Calculated properties

## cubic UNi5 (space group F-43m, cubic), neutral uranium antisite on the nickel site (U_Ni) (6-fold site), 24-atom cell, Ni-rich
PBEsol results
formation energy: 3.35 eV

## hexagonal Nb7C3N4 (space group P-6m2, hexagonal)
LDA results
electronic density of states near the Fermi level (within about 0.4 eV): 0.468 states/eV per atom

## monoclinic Cs4Li4SeS3 (space group Cm, monoclinic)
WC results
remark: doubtful: it includes the strain energy of another functional's geometry
formation energy per atom: -1.15 eV per atom

## Ti5Ta2Pd (space group Fmm2), neutral Ta vacancy, 32-atom cell
PBEsol results
electronic density of states near the Fermi level (within about 0.4 eV): 1.408 states/eV per atom

## FeCoNi, (001) film, about 11 Å thick (on the ordered crystal's own axes), with Mn for the outermost Fe
HISS results
remark: doubtful: the cells may be in different spin or electronic states, so their differences needn't come from the stated change
electronic density of states near the Fermi level (within about 0.2 eV): 0.199 states/eV per atom
spin polarisation near the Fermi level: -7.73 %

## CdGePAs (space group Cc), (010) surface, 16.5 Å film
PBEsol+D3(BJ) results
valence band maximum below the vacuum level: 5.14 eV

## orthorhombic MgCu2SiS2Se2 (space group Fmm2, orthorhombic)
r²SCAN+SOC results
electron effective mass m*: 0.23 m_e

## orthorhombic Mo4AlSi3Ge4 (space group Imm2, orthorhombic)
PET-MAD-S 1.6 (machine-learned potential) results
formation energy per atom: -0.26 eV per atom

## tetragonal ScGeTe (space group P4/nmm, tetragonal), (100) surface plane, 13.4 Å film
r²SCAN results
electronic density of states near the Fermi level (within about 0.2 eV): 0.533 states/eV per atom

## Sb3AsS6, iodine replacing sulfur (I_S) (site 4 of 6) in a sheet, 1 in 18
HSE06 results
remark: doubtful: it relaxed to a cell whose proportions differ from the given one's by over 8%
calculated largest energy gap near the Fermi level: 1.119 eV
calculated HOMO-LUMO gap: 0.000 eV

## LaRhIn2 (space group Cmcm)
r²SCAN+SOC results
electronic density of states near the Fermi level (within about 0.2 eV): 0.404 states/eV per atom

## trigonal W2MoVTe8 (space group P3m1, trigonal), antimony replacing tellurium (Sb_Te) (site 3 of 8), 1 in 24
PBEsol+DMFT results
largest screened d-shell local moment in the paramagnetic phase: 1.049 μ_B
largest instantaneous d-electron local moment: 2.138 μ_B

## LiN3 (space group R-3m), (11-20) surface, 4.9 Å film
sX-LDA results
electron affinity: 2.09 eV

## monoclinic ZrSnS4 (space group C2/m, monoclinic), neutral interstitial tin (Sn_i), 36-atom cell, from the pure elements
r²SCAN+D3(BJ) results
formation energy: 0.91 eV

## Ti4Fe2As3, (010)-cut slab, about 11 Å thick ({10-10} on the underlying hexagonal axes), with Hf for the outermost Ti
HSE06 results
electronic density of states near the Fermi level (within about 0.2 eV): 0.275 states/eV per atom
spin polarisation near the Fermi level: -32.78 %
max. atomic spin moment m_s: 2.999 μ_B

## orthorhombic Mo2AsP (space group Pmc21, orthorhombic)
HSE06 results
electronic density of states near the Fermi level (within about 0.4 eV): 0.394 states/eV per atom
polycrystalline shear modulus in the Voigt-Reuss-Hill approximation: 115.1 GPa
modulus of elasticity (Hill average): 292.1 GPa
maximum zone-centre vibrational frequency of the computational cell: 397.5 1/cm
ΔH_mix relative to MoAs (Pnma) and MoP (Pnma): 23.83 meV per atom
ν_H: 0.269